Computed values

LDA predicts that parallel-stacked bilayer MoSe$_{2}$ along the AbA BcB → AbA CaC sliding path (biaxial strain ε = -4%, site order: bottom to top, uppercase = anion) (remark: not checked against measurements) has a shear domain-wall energy per unit length in the FK model of 1.091 eV/nm, a tensile DW energy (FK model) of 1.716 eV/nm and a width of a tensile stacking boundary according to the Frenkel-Kontorova model of 6.73 nm.